Computed values

| Compound | Functional | Lattice mismatch strain with Ni(001) for the best simple match that retains symmetry [%] |
|---|---|---|
| zincochromite (ZnCr₂O₄) | r2SCAN | 16.3 |